According to HSE06+D3(BJ), a V_As (q = 0) center in AsITe in C2/m, No. 12 (36-atom supercell) (remark: doubtful) has a total spin moment ms of the cell of 1 μ_B.
According to SevenNet-l3i5 (machine-learned potential), Ag4Cu4Pt3Ru3 in P-1, No. 2 has a transverse acoustic velocity vT in polycrystalline form of 1.781 km/s and a Debye temperature from elastic constants of 242.3 K.
At the r²SCAN level, Al3Co2Cu4Ti in Amm2, No. 38 shows an average volume per atom of 12 Å^3/atom.
According to HSE, a Zr_Ta (q = 0) center in N4TaZr3 in R-3m, No. 166 (32-atom supercell, elemental reference states) (remark: doubtful: it includes the strain energy of another functional's geometry) has a ΔEf of -1.8 eV.
According to GGA-PBEsol, Pd3S in Cmcm has a DOS within ~0.2 eV of EF of 0.385 states/eV per atom.
At the MACE-MPA-0 (machine-learned potential) level, Fe4Pt4Ni in I4/mmm shows a bulk modulus K of 194 GPa.
At the r²SCAN level, an AlAuHf(11-20) slab in P6_3/mmc, No. 194 (t_film = 8.9 Å) shows an E_vac − EF of 4.6 eV.
At the r²SCAN level, a Ga_Zn center in O3SiZn ilmenite (1/8 substitution) shows a unit-cell edge length a of 4.750 Å, a unit-cell parameter c of 14.03 Å, a mean dopant–neighbour distance over the 3 closest atoms of 1.952 Å and a ΔV/V (per-atom volumes) of 1.914 %.
At the GGA-PBEsol level, a Cl6GeKV(11-20) slab in P312, No. 149 (t_film = 13.0 Å) shows a net magnetization of 0.2 μB per atom.
According to PET-OMat-S (machine-learned potential), Ag2Au2Sn in Cm has a Debye temperature from elastic constants of 129.1 K.
Measurements on bulk UB2C (β, rhombohedral, R-3m) find a band gap of 0 eV (a metal, no gap). According to r2SCAN+D4, the (001) surface of UB2C in Pmma (4.1 Å film) has a theoretical VBM–CBM gap of 0.0 eV.
According to HSE, an Al_Mg center in Ag3AuMg in C2/c, No. 15 (1/6 substitution) (remark: doubtful: it includes the strain energy of another functional's geometry) has a substitution energy of 0.5 eV.
At the DFT-LDA level, a CdHg3Te5Zn(11-20) slab in R3m, No. 160 (t_film = 9.1 Å) (remark: doubtful: it includes the strain energy of another functional's geometry) shows a surface energy of 0.3 J/m^2.
At the GGA-PBEsol level, Ti4Ag3Au5 in Imm2 shows a ΔHf of -0.2 eV per atom.
According to HSE, a CuNb2Ti(110) slab in P4mm, No. 99 (t_film = 6.9 Å) has an E_vac − EF of 4.4 eV.
At the r2SCAN+D3(BJ) level, Ni2PTe2 in P6_3/mmc, No. 194 shows a unit-cell edge length a of 3.581 Å, a unit-cell parameter c of 17.34 Å, a theoretical density of 6.957 g/cm^3, a nearest-neighbor distance averaged over all atoms of 2.424 Å and an average spacing between adjacent layers of 8.671 Å.
According to r2SCAN+SOC, a V_La (q = 0) center (next to 6 Pt and 12 Zn) in La2Pt5Zn5 in Pmmm, No. 47 (24-atom supercell, elemental reference states) has a ΔEf of 4.2 eV.
According to PET-OMAD-S (machine-learned potential), a Pb_Cu center in Cu3Pt in Pm-3m, No. 221 (1/24 substitution) has a substitution energy of 0.7 eV.
At the GGA-PBEsol level, Ca6PdSb2 in P-62m, No. 189 shows a DOS within ~0.4 eV of EF of 0.593 states/eV per atom, a Hill shear modulus of 21.53 GPa, a Young's modulus E in the Hill approximation of 54.72 GPa, an elastic constant C11 of 68.91 GPa, an elastic constant C12 of 26.39 GPa and an elastic constant C13 of 26.24 GPa.
According to HSE06+D3(BJ), In substituting for Nb in 2H-NbS2 in P63/mmc (1 in 8) has a DOS within ~0.4 eV of EF of 0.355 states/eV per atom.
At the MACE-MPA-0 (machine-learned potential) level, In5Pd6Zn in C2/m, No. 12 shows a bulk modulus K of 109 GPa.
According to TASK, an Ag4Zn3Zr2(001) slab in Fmmm, No. 69 (t_film = 20.1 Å) has an E_vac − EF of 4.1 eV.
At the GGA-PBEsol level, La2Cu4AlSn3 in P-4m2 shows a DOS within ~0.4 eV of EF of 0.400 states/eV per atom.
At the GGA-PBEsol level, a Hf_Ta center in Pd2RuTa in P4/mmm, No. 123 (1/8 substitution) shows a DOS within ~0.4 eV of EF of 0.688 states/eV per atom.